First-principles data

PBEsol+U predicts that tetragonal Rh2ZrHfAs2 (P-4m2, #115) has an elastic stiffness constant C13 of 135.2 GPa, an elastic stiffness constant C33 of 231.4 GPa, an elastic stiffness constant C44 of 74.63 GPa, a polycrystalline Poisson's ratio ν (Hill average) of 0.334, a v_L (polycrystal) of 5.133 km/s and an aggregate shear-wave velocity V_S of 2.566 km/s.

Experimentally, WO3 (P21/c) has a band gap of 2.6 eV (n-type). HISS gives alpha-WO3 (P4/ncc, #130) (+2% (001) biaxial strain) a computed band-gap energy of 2.3 eV.

SOGGA predicts that tetragonal VPbO2H (P4/mmm, #123) (remark: not the ground state; doubtful) has an incompressibility of 127 GPa.

PBEsol gives orthorhombic Pb3BaS4 (Cmmm, #65) an incompressibility of 56 GPa.

PET-MAD-S 1.6 (machine-learned potential) gives triclinic ScNaGeBr3Cl3 (P1, #1) (remark: without LO-TO splitting) a maximum zone-center phonon frequency (no LO-TO splitting) of 287 cm⁻¹.

LDA gives L12 Pt3Hf (Pm-3m, #221) (-2.25% (001) biaxial strain) a computed band-gap energy of 0.0 eV.

r2SCAN predicts that tetragonal SnCdPb2Te4 (P4mm, #99) (remark: without LO-TO splitting) has a maximum zone-center phonon frequency (no LO-TO splitting) of 121 cm⁻¹.

PBEsol predicts that rhombohedral GaSc2P (R-3m, #166) has an intrinsic resistivity at 300 K of 34 uOhm cm.